r²SCAN+rVV10 gives SmHfF7 (P21) a formation energy of -4.26 eV atom⁻¹.
r2SCAN predicts that CaNi2Zn3 (P6/mmm) has a formation energy of -0.31 eV atom⁻¹.